Computed values

formula	system	theory	remark	d_min(Ge_ads-Ti_surf) [Å]
GeH4 on the clean Ti-terminated TiN(111) surface	coverage 1.08 per nm², reacted: split into GeH (on Ti) and 3 × H (on Ti), 3 Ge-H bonds opened	RPBE	may include a change of the slab's magnetic state; the slab's magnetism is unchecked	2.61